First-principles data

TaRh2Al5 (I4/mmm), at 6 GPa by PBEsol -> bulk elastic modulus 186 GPa
monoclinic ferrocene (C10H10Fe), pressure: 4 GPa by HSE06+D3 -> electron band mass 2.61 m_e